When the ligand transfer F* + Hacac → acac* + HF, which hands acac to a top Li atom (originally bonded to 5 F) on LiF(100) (1.18 nm² cell) is calculated with HSE06-D3(BJ)//r2SCAN+rVV10 (remark: r2SCAN+rVV10 missed its lab check on barriers; a higher saddle may lie on the way; a lower path may exist; other bonds change too; the barrier may be largely the molecule's release from another site; the saddle may be that of another motion), the barrier for the reverse step, starting from the adsorbed products is 0.30 eV.
We ran r2SCAN on a regular N atom near the interface of nitrided SiO2 on the polar faces of 4H-SiC (1.0 Å into the 4H-SiC from interface 2, the C face, (000-1), of 4H-SiC against nitrided SiO2, total charge +1, reaction: H in a bond of the channel → H on the interface's N) (remark: one path at one site in one model; not checked against measurements) and found that its backward barrier is 0.77 eV.
When the etch step *Ti + *OH + HF(g) + NH3(g) → *Ti-F + H2O(g) + NH3(g) (HF turning OH into H2O, with NH3 as the proton's relay, with its F going to Ti) on hydroxylated tetragonal SrTiO3(001), SrO-ended, with 3.3 OH that bridge two Sr and 3.3 lattice OH per nm² (1.21 nm² cell) is calculated with r2SCAN+rVV10 (remark: not checked against measurements; a higher saddle may lie on the way; the saddle covers only a later part of the step; the saddle covers only part of the step; the surface is metastable, as it has a lower form), the barrier for the reverse step, starting from the adsorbed products is 0.11 eV.
We ran HISS on Si dangling bond (Ge, O, Si back bonds) near the interface in HfO$_{2}$/SiO$_{2}$/Si$_{0.5}$Ge$_{0.5}$(001) strained to match Si (0.4 Å into the Si0.5Ge0.5 from interface 4, the lower (001) face of Si0.5Ge0.5 against SiO2, total charge +1, reaction: Si-H → bare Si + H in a nearby bond) (remark: one path at one site in one model; the same calculation in HSE06 missed its lab check) and found that its backward barrier is 1.02 eV.
We ran HISS on a regular Si-Ge bond near the interface of SiO2 on Ge(001) (0.2 Å into the amorphous SiO2 from interface 2, total charge +1, reaction: Si-H-Ge → Si-Ge + H on a nearby anion) (remark: one path at one site in one model; an end point may not be fully relaxed; more than one step, with one saddle converged; the path dips below its end; the products have a lower arrangement; not checked against measurements) and found that its backward barrier is 0.95 eV.
When a dangling bond of O3≡Si• type near the SiO$_{2}$/Si$_{0.5}$Ge$_{0.5}$(001) interface (Si$_{0.5}$Ge$_{0.5}$ strained to Si) (3.6 Å into the amorphous SiO2 from interface 2, total charge 0, reaction: Si-H + H2O → Si-OH + H2) is calculated with r2SCAN+rVV10 (remark: one path at one site in one model; an end point may not be fully relaxed; the products have a lower arrangement; not checked against measurements), the backward barrier is 2.00 eV and the reaction energy is -0.50 eV.
We ran rev-vdW-DF2//r2SCAN+rVV10 on the reaction Ti(NMe2)4 → Ti(NMe2)3* + NMe2* (dissociative adsorption) on bare Ti(0001) surface (1.19 nm² supercell) (remark: r2SCAN+rVV10 missed its lab check on barriers; a higher saddle may lie on the way; its electronic state is in doubt; r2SCAN+rVV10's magnetism here may be an artefact; the saddle covers only a later part of the step; the saddle covers only part of the step) and found that its reverse activation barrier E$_{a}$(rev) is -0.01 eV.
When near-interfacial V_O in an amorphous La$_{2}$O$_{3}$/SiO$_{2}$ bilayer, both layers amorphous (2.4 Å into the amorphous La2O3 from interface 1, total charge 0, reaction: the O vacancy + H2 → 2 H on its cations) is calculated with HSE06 (remark: one path at one site in one model; a doubtful saddle; no saddle lies above both ends; a lower spin state wasn't relaxed; not checked against measurements), the backward barrier is 1.74 eV.